r²SCAN on HSE06 geometries run on boron nitride (BN) (#216), boron-site magnesium (MgB), charge +1, spin 1, about C3v symmetry, nucleus: Mg with 4 N at 1.82 to 1.85 Å, part of the defect, 1.85 Å from the atom with the most spin (remark: probably depends on the cell's size) finished: quadrupole coupling eQVzz/h of ²⁵Mg = -10.7 MHz, net spin on the atom (in its Voronoi cell) = 0.035 electrons
r²SCAN on HSE06 geometries run on magnesium oxide (MgO), magnesium-site gallium (GaMg), charge 0, spin 1/2, about Oh symmetry, nucleus: Mg with 6 O at 2.06 to 2.11 Å, 4.24 Å from the atom with the most spin, mean of 6 alike (remark: this charge is never the stable one) finished: quadrupole coupling eQVzz/h of ²⁵Mg = -2.08 MHz, net spin on the atom (in its Voronoi cell) = 0.009 electrons
PBEsol on HSE06 geometries run on baddeleyite-type hafnium oxide, magnesium–niobium complex (MgHf–NbHf), charge -2, spin 1/2, about C1 symmetry, nucleus: Mg with 6 O at 2.05 to 2.28 Å, part of the defect, 3.78 Å from the atom with the most spin finished: quadrupole coupling eQVzz/h of ²⁵Mg = -2.50 MHz, net spin on the atom (in its Voronoi cell) = 0.002 electrons
r²SCAN on HSE06 geometries run on gallium nitride (GaN), magnesium–manganese complex (MgGa–MnGa), charge +1, spin 1, about Cs symmetry, nucleus: Mg with 4 N at 2.02 to 2.14 Å, part of the defect, 3.19 Å from the atom with the most spin finished: quadrupole coupling eQVzz/h of ²⁵Mg = 9.80 MHz, net spin on the atom (in its Voronoi cell) = 0.005 electrons